First-principles data

BaMgIn2Ge [Imm2, orthorhombic] / r2SCAN / volume per atom 27.5 Å^3/atom
IrPdO4 [Cmmm, orthorhombic], under biaxial strain of +1.5% in the (001) plane / r2SCAN / DOS near E_F (about ±0.2 eV) 0.331 states/eV per atom / spin polarisation near the Fermi level 0.17 % / largest local spin magnetic moment μ_spin 0.510 μB / E_strain 5.292 meV/atom / ⟨σ_∥⟩ (tension positive) 5.067 GPa
PdSi [P4/nmm, tetragonal] / HSE12s / DOS near E_F (about ±0.2 eV) 0.203 states/eV per atom / avg. Fermi velocity v_F 9.113 10⁵ m/s
ScTiCu4Al2 [P4/mmm] / LDA / DOS near E_F (about ±0.2 eV) 0.303 states/eV per atom
SrCa2LaRu [P4/mmm] / HSE06 / lowest zone-center optical phonon frequency (negative if imaginary) -115.7 1/cm
InAl2B2N5 [Imm2, orthorhombic] / PET-OMat-S (machine-learned potential) / volume per atom 9.4 Å^3/atom
LiScIrP [F-43m] / PBEsol / calculated lowest direct band-gap energy E_dir 0.487 eV
Ag2CdSiS2Se2 [Fmm2, orthorhombic] / r2SCAN / lowest zone-center optical phonon frequency (negative if imaginary) 30.79 1/cm / average lattice thermal conductivity at room temperature 0.612 W/m·K / Tr(κ_L)/3 at room temperature with zero isotopic mass variance 0.618 W/m·K
Au3In [P63/mmc, hexagonal] / HSEsol+SOC / DOS near E_F (about ±0.2 eV) 0.298 states/eV per atom
Re3Ga [Fm-3m, cubic], keeping the Mn3Ga lattice / PBEsol+SOC / DOS near E_F (about ±0.2 eV) 0.862 states/eV per atom
Rh3CuAl2 [P4/mmm, tetragonal] / MACE-MPA-0 (machine-learned potential) / volume per atom 13.4 Å^3/atom
SrMg5Te6 [C2/m, monoclinic] / MACE-MPA-0 (machine-learned potential) / formation energy -0.96 eV per atom
Hg4SSe2Te [Amm2, orthorhombic] / PBEsol (remark: doubtful: two programs disagree under PBEsol; metallic, and in good metals electrons carry most of the heat; the lattice part leaves out scattering by electrons, so may be too high) / average lattice thermal conductivity at room temperature 0.533 W/m·K / Tr(κ_L)/3 at room temperature with zero isotopic mass variance 0.533 W/m·K
WMoRu [P4/nmm, tetragonal] / LDA / calculated energy band gap 0.00 eV
Pd3InSn2 [Cmmm, orthorhombic] / r2SCAN / lattice parameter along the a axis 5.651 Å / cell parameter along the b axis 9.797 Å / cell parameter along the c axis 4.420 Å / calculated density 9.113 g/cm^3 / mean nearest-neighbour (NN) spacing 2.760 Å / average nearest-neighbor distance around Pd (CN = 10) 2.795 Å
MgTaNi2 [P4/mmm, tetragonal] / PBEsol / elastic-constant Debye temperature T_D 329.4 K